Computed values

PBEsol predicts that Ba₂CuZn [R3m, rhombohedral] has an enthalpy of formation of -0.11 eV/atom.
HSE06 predicts that a V_Sn⁰ center (site 4 of 4) in Sn₄GeSi₇ [Cm, monoclinic] (36-atom cell, from the pure elements) (remark: doubtful: it includes the strain energy of another functional's geometry) has a formation energy of 1.04 eV.
r2SCAN predicts that a Cu_Zn center in MgHg₂Zn₂Se₅ [I4̄m2, tetragonal] (1 in 10) has a substitutional energy of 1.71 eV.
TM gives NbNiAs [Pnma, orthorhombic] (remark: doubtful: it includes the strain energy of another functional's geometry) an enthalpy of formation of -0.67 eV/atom.
r2SCAN predicts that the (11-20) surface of CdZn4Se4Te [R3m] (4.1 Å film) has a calculated VBM–CBM gap of 2.77 eV.
BEEF-vdW gives CeCoGe(100) surface [P4/nmm, tetragonal] (4.1 Å film) a near-Fermi-level density of states (DOS, window half-width ≈ 0.2 eV) of 1.616 states/eV per atom, a spin polarization P close to the Fermi level of 62.41 % and a maximum spin magnetic moment on a single atom of 0.514 μ_B.
r2SCAN predicts that a Zn_Ag center (site 3 of 3) in Ba₆Ag₅Ga [C2/m, monoclinic] (1 in 10) has a substitutional energy of 0.16 eV.
r2SCAN gives a Se_Au⁰ center (6-fold site) in ScAuOSe [P2₁, monoclinic] (32-atom cell) (remark: doubtful: the cell, or its vacuum, may be too small for this result) a total spin magnetic moment of the cell of 0.331 μ_B and a maximum spin magnetic moment on a single atom of 0.078 μ_B.
PBEsol gives Au₇Cu₂(101̄0) surface [P6̄2m, hexagonal] (13.3 Å film) a work function φ of 5.21 eV.
r2SCAN gives a Se_P center in BaPdCu₅P₂ [P4/mmm, tetragonal] (1 in 8) a substitutional energy of -0.19 eV.
DD-RSH-CAM predicts that a Pb_S center in hexagonal GaS (1 in 16) (remark: doubtful) has a total spin magnetic moment of the cell of 0.500 μ_B and a maximum spin magnetic moment on a single atom of 0.125 μ_B.
PBEsol predicts that Mg₂GeSi₂O₈(001) surface [C2/m, monoclinic] (7.6 Å film) has a conduction band minimum below the vacuum level of 4.55 eV.